harmonic transition-state theory on rev-vdW-DF2 predicts that the reaction H2O* + I* → HI* + OH* on the Ru(0001) surface (remark: this method missed its lab check on barriers) has a log10 of the forward rate constant in s⁻¹ (200 °C, per site at unit coverages) of -6.0, a log10 of the forward rate constant in s⁻¹ (300 °C, per site at unit coverages) of -2.9, a log10 of the forward rate constant in s⁻¹ (400 °C, per site at unit coverages) of -0.7 and a log10 of the backward rate constant in s⁻¹ (300 °C, per site at unit coverages) of 12.7.
harmonic transition-state theory on rev-vdW-DF2 predicts that *HCOOH → *HCOO + *H over Mo(321) (remark: this method missed its lab check on barriers) has a log10 of the forward rate constant in s⁻¹ (200 °C) of 8.2, a log10 of the forward rate constant in s⁻¹ (300 °C) of 9.0, a log10 of the forward rate constant in s⁻¹ (400 °C) of 9.5, a log10 of the backward rate constant in s⁻¹ (300 °C, per site at unit coverages) of -4.4 and a log10 of the reaction probability per collision from the gas (300 °C) of 0.0.
harmonic transition-state theory on optB88-vdW//rev-vdW-DF2 gives the reaction MoO2(NH3)* → MoO2* + NH3* on Mo/N-terminated β-Mo2N(001) (remark: the same calculation in rev-vdW-DF2 missed its lab check on barriers) a log10 of the forward rate constant in s⁻¹ (200 °C) of 6.4, a log10 of the forward rate constant in s⁻¹ (300 °C) of 7.5 and a log10 of the forward rate constant in s⁻¹ (400 °C) of 8.3.
harmonic transition-state theory on r²SCAN+rVV10//rev-vdW-DF2 predicts that the reaction Cu(hfac)* + O* → Cu(CF3C(O)CC(CF3)O)* + OH* on Cu(111) (hfac: hexafluoroacetylacetonate) (remark: the same calculation in rev-vdW-DF2 missed its lab check on barriers) has a log10 of the forward rate constant in s⁻¹ (200 °C, per site at unit coverages) of -2.5, a log10 of the forward rate constant in s⁻¹ (300 °C, per site at unit coverages) of 0.2, a log10 of the forward rate constant in s⁻¹ (400 °C, per site at unit coverages) of 2.0 and a log10 of the backward rate constant in s⁻¹ (300 °C, per site at unit coverages) of -0.1.
harmonic transition-state theory on optB88-vdW//rev-vdW-DF2 gives the reaction Ru(dmbd)* → Ru* + dmbd* on Ru/Si-terminated CsCl-type RuSi(110) (dmbd: 2,3-dimethylbutadiene) (remark: the same calculation in rev-vdW-DF2 missed its lab check on barriers; the barrier may be too low, as DFT didn't follow the whole path; DFT didn't follow the whole path; the saddle is mainly another motion than the bond's breaking) a log10 of the forward rate constant in s⁻¹ (200 °C) of -6.7, a log10 of the forward rate constant in s⁻¹ (300 °C) of -3.2, a log10 of the forward rate constant in s⁻¹ (400 °C) of -0.8 and a log10 of the backward rate constant in s⁻¹ (300 °C, per site at unit coverages) of 8.2.
harmonic transition-state theory on r²SCAN+rVV10//rev-vdW-DF2 predicts that the elementary step SiBr4* + * → SiBr3* + Br* on NbSi2(10-12) with Si termination (remark: the same calculation in rev-vdW-DF2 missed its lab check on barriers) has a log10 of the forward rate constant in s⁻¹ (200 °C) of 8.7, a log10 of the forward rate constant in s⁻¹ (300 °C) of 9.4, a log10 of the forward rate constant in s⁻¹ (400 °C) of 9.9, a log10 of the backward rate constant in s⁻¹ (300 °C, per site at unit coverages) of -3.9 and a log10 of the reaction probability per collision from the gas (300 °C) of -3.1.
harmonic transition-state theory on rev-vdW-DF2 gives splitting of Ti(NH)I* into TiI* + NH* on the mixed nitrogen/titanium-terminated TiN(100) surface (remark: this method missed its lab check on barriers) a log10 of the forward rate constant in s⁻¹ (200 °C) of -15.1, a log10 of the forward rate constant in s⁻¹ (300 °C) of -10.3, a log10 of the forward rate constant in s⁻¹ (400 °C) of -6.9 and a log10 of the backward rate constant in s⁻¹ (300 °C, per site at unit coverages) of 10.7.
harmonic transition-state theory on optB88-vdW//rev-vdW-DF2 predicts that the reaction WBr* → W* + Br* on Si-terminated tetragonal WSi2(112) (remark: the same calculation in rev-vdW-DF2 missed its lab check on barriers) has a log10 of the forward rate constant in s⁻¹ (200 °C) of -0.3, a log10 of the forward rate constant in s⁻¹ (300 °C) of 1.9, a log10 of the forward rate constant in s⁻¹ (400 °C) of 3.5 and a log10 of the backward rate constant in s⁻¹ (300 °C, per site at unit coverages) of 10.5.
harmonic transition-state theory on RPBE//rev-vdW-DF2 predicts that the reaction Ta((CH3)3CN)(N(CH3)2)3* + H* → Ta((CH3)3CN)(N(CH3)2)2* + HN(CH3)2* on Al-terminated Al3Ta(110) has a log10 of the forward rate constant in s⁻¹ (200 °C, per site at unit coverages) of 4.6, a log10 of the forward rate constant in s⁻¹ (300 °C, per site at unit coverages) of 6.3, a log10 of the forward rate constant in s⁻¹ (400 °C, per site at unit coverages) of 7.6 and a log10 of the backward rate constant in s⁻¹ (300 °C, per site at unit coverages) of -5.3.
harmonic transition-state theory on rev-vdW-DF2 gives the dissociation of adsorbed CH3CH(CH3)NCCH3 into adsorbed CH3CH(CH3)NCCH2 and H on the Ni/Si-terminated NiSi(111) surface (remark: this method missed its lab check on barriers) a log10 of the forward rate constant in s⁻¹ (200 °C) of 1.8, a log10 of the forward rate constant in s⁻¹ (300 °C) of 3.7, a log10 of the forward rate constant in s⁻¹ (400 °C) of 5.0 and a log10 of the backward rate constant in s⁻¹ (300 °C, per site at unit coverages) of 3.5.
harmonic transition-state theory on RPBE//rev-vdW-DF2 predicts that the reaction CH2CHC(O)CHCCC* + O* → CH2CC(O)CHCCC* + OH* on Ir(211) (remark: the barrier may be far too high, as the path may not begin at the reactant's lowest pose) has a log10 of the forward rate constant in s⁻¹ (200 °C, per site at unit coverages) of -6.4, a log10 of the forward rate constant in s⁻¹ (300 °C, per site at unit coverages) of -2.8, a log10 of the forward rate constant in s⁻¹ (400 °C, per site at unit coverages) of -0.3 and a log10 of the backward rate constant in s⁻¹ (300 °C, per site at unit coverages) of -2.4.
harmonic transition-state theory on rev-vdW-DF2 predicts that the reaction COOH* → COH* + O* on Pt(111) (remark: this method missed its lab check on barriers) has a log10 of the forward rate constant in s⁻¹ (200 °C) of -10.3, a log10 of the forward rate constant in s⁻¹ (300 °C) of -6.3, a log10 of the forward rate constant in s⁻¹ (400 °C) of -3.4 and a log10 of the backward rate constant in s⁻¹ (300 °C, per site at unit coverages) of -1.5.
harmonic transition-state theory on RPBE//rev-vdW-DF2 predicts that the reaction SiClF3* → SiClF2* + F* on Si-terminated TaSi2(10-12) (remark: the saddle is mainly another motion than the bond's breaking; the reactant is unbound in this method, so this means little) has a log10 of the forward rate constant in s⁻¹ (200 °C) of 1.2, a log10 of the forward rate constant in s⁻¹ (300 °C) of 3.1 and a log10 of the forward rate constant in s⁻¹ (400 °C) of 4.4.
harmonic transition-state theory on r²SCAN+rVV10//rev-vdW-DF2 gives the reaction Rh(acac)(CO)2* → Rh(acac)(CO)* + CO* on Rh(111) precovered with 10.2 O per nm² (1.57 nm² cell, acac: acetylacetonate) (remark: the same calculation in rev-vdW-DF2 missed its lab check on clean surfaces' barriers; DFT didn't follow the whole path; the slab's lower magnetic state isn't used; may be too fast, as any rise to the separated fragments isn't counted) a log10 of the forward rate constant in s⁻¹ (200 °C) of 10.7, a log10 of the forward rate constant in s⁻¹ (300 °C) of 11.0 and a log10 of the forward rate constant in s⁻¹ (400 °C) of 11.3.
harmonic transition-state theory on r²SCAN+rVV10//rev-vdW-DF2 gives the reaction N(CH3)2* → CH3NCH2* + H* on Si-terminated C54-TiSi2(111) (remark: the same calculation in rev-vdW-DF2 missed its lab check on barriers) a log10 of the forward rate constant in s⁻¹ (200 °C) of 0.6, a log10 of the forward rate constant in s⁻¹ (300 °C) of 2.8, a log10 of the forward rate constant in s⁻¹ (400 °C) of 4.3 and a log10 of the backward rate constant in s⁻¹ (300 °C, per site at unit coverages) of 3.2.
harmonic transition-state theory on optB88-vdW//rev-vdW-DF2 gives the reaction CCCHCH(O)O* → CHCC* + HCOO* on W(110) (remark: the same calculation in rev-vdW-DF2 missed its lab check on barriers) a log10 of the forward rate constant in s⁻¹ (200 °C) of 1.8, a log10 of the forward rate constant in s⁻¹ (300 °C) of 4.0, a log10 of the forward rate constant in s⁻¹ (400 °C) of 5.5 and a log10 of the backward rate constant in s⁻¹ (300 °C, per site at unit coverages) of 4.4.
harmonic transition-state theory on rev-vdW-DF2 predicts that the elementary step CH3NH2* + * → CH3NH* + H* on Al3Ti(110) with Al termination (remark: this method missed its lab check on barriers) has a log10 of the forward rate constant in s⁻¹ (200 °C) of 3.2, a log10 of the forward rate constant in s⁻¹ (300 °C) of 5.0, a log10 of the forward rate constant in s⁻¹ (400 °C) of 6.2, a log10 of the backward rate constant in s⁻¹ (300 °C, per site at unit coverages) of 1.8 and a log10 of the reaction probability per collision from the gas (300 °C) of -3.0.
harmonic transition-state theory on rev-vdW-DF2 predicts that the reaction AlH(N(CH3)2)* → AlH* + N(CH3)2* on Al-terminated γ-TiAl(110) (remark: this method missed its lab check on barriers) has a log10 of the forward rate constant in s⁻¹ (200 °C) of 5.6, a log10 of the forward rate constant in s⁻¹ (300 °C) of 7.0, a log10 of the forward rate constant in s⁻¹ (400 °C) of 7.9 and a log10 of the backward rate constant in s⁻¹ (300 °C, per site at unit coverages) of 8.6.
harmonic transition-state theory on r²SCAN+rVV10//rev-vdW-DF2 predicts that the dissociation of adsorbed CH3N(CH3)CH2CHN(CH2)CH3 into adsorbed CH3N(CH3)CH2CHN(CH)CH3 and H on the Al/Co-terminated CoAl(110) surface (remark: the same calculation in rev-vdW-DF2 missed its lab check on barriers; the slab's lower magnetic state isn't used) has a log10 of the forward rate constant in s⁻¹ (200 °C) of 10.5, a log10 of the forward rate constant in s⁻¹ (300 °C) of 11.1, a log10 of the forward rate constant in s⁻¹ (400 °C) of 11.5 and a log10 of the backward rate constant in s⁻¹ (300 °C, per site at unit coverages) of 4.2.
harmonic transition-state theory on optB88-vdW//rev-vdW-DF2 gives splitting of Hf(NH2)Cl4* into HfCl4* + NH2* on the mixed hafnium/nitrogen-terminated HfN(100) surface (remark: the same calculation in rev-vdW-DF2 missed its lab check on barriers; the program warned about an electronic state) a log10 of the forward rate constant in s⁻¹ (200 °C) of 1.4, a log10 of the forward rate constant in s⁻¹ (300 °C) of 3.4, a log10 of the forward rate constant in s⁻¹ (400 °C) of 4.8 and a log10 of the backward rate constant in s⁻¹ (300 °C, per site at unit coverages) of 5.5.
harmonic transition-state theory on rev-vdW-DF2 gives the reaction SiClF3* → SiClF2* + F* on Si-terminated tetragonal MoSi2(112) (remark: this method missed its lab check on barriers; only an estimate, as no saddle converged) a log10 of the forward rate constant in s⁻¹ (200 °C) of 3.9, a log10 of the forward rate constant in s⁻¹ (300 °C) of 5.3, a log10 of the forward rate constant in s⁻¹ (400 °C) of 6.2, a log10 of the backward rate constant in s⁻¹ (300 °C, per site at unit coverages) of -3.4 and a log10 of the reaction probability per collision from the gas (300 °C) of -8.3.
harmonic transition-state theory on RPBE//rev-vdW-DF2 predicts that the reaction Rh(CH3C(O)CHC(CH2)O)* → Rh* + CH3C(O)CHC(CH2)O* on Si-terminated MnP-type RhSi(011) (axes b < a < c) has a log10 of the forward rate constant in s⁻¹ (200 °C) of 1.6, a log10 of the forward rate constant in s⁻¹ (300 °C) of 3.5, a log10 of the forward rate constant in s⁻¹ (400 °C) of 4.9 and a log10 of the backward rate constant in s⁻¹ (300 °C, per site at unit coverages) of 5.9.
harmonic transition-state theory on optB88-vdW//rev-vdW-DF2 predicts that the reaction Ir(cyclo[CH2CH2CHCHCH2CHCHCH])(EtCp)* → Ir(EtCp)* + cyclo[CH2CH2CHCHCH2CHCHCH]* on Al/Ir-terminated IrAl(110) (remark: the same calculation in rev-vdW-DF2 missed its lab check on barriers) has a log10 of the forward rate constant in s⁻¹ (200 °C) of 4.5, a log10 of the forward rate constant in s⁻¹ (300 °C) of 6.0, a log10 of the forward rate constant in s⁻¹ (400 °C) of 7.1 and a log10 of the backward rate constant in s⁻¹ (300 °C, per site at unit coverages) of 1.4.
harmonic transition-state theory on rev-vdW-DF2 gives the reaction Ir(acac)2* → Ir(CH3C(O)CHC(CH2)O)(acac)* + H* on Si-terminated IrSi(011) (axes b < a < c) (acac: acetylacetonate) (remark: this method missed its lab check on barriers) a log10 of the forward rate constant in s⁻¹ (200 °C) of 7.6, a log10 of the forward rate constant in s⁻¹ (300 °C) of 8.3, a log10 of the forward rate constant in s⁻¹ (400 °C) of 8.8 and a log10 of the backward rate constant in s⁻¹ (300 °C, per site at unit coverages) of 8.7.